Calculated properties

- 2H-BaCoO3 [P63/mmc]: r2SCAN+U net magnetic moment μ 0.20 Bohr magnetons per atom
- zinc manganese fluoride (ZnMn2F6) [P42/mnm, tetragonal]: r2SCAN+U net magnetic moment μ 0.00 Bohr magnetons per atom
- barium strontium iron oxide (BaSrFeO4) [Cmcm, orthorhombic]: r2SCAN+U net magnetic moment μ 0.57 Bohr magnetons per atom
- lanthanum tantalum oxide (La5Ta2O12) [C2/m, monoclinic]: DFT-r2SCAN net magnetic moment μ 0.00 Bohr magnetons per atom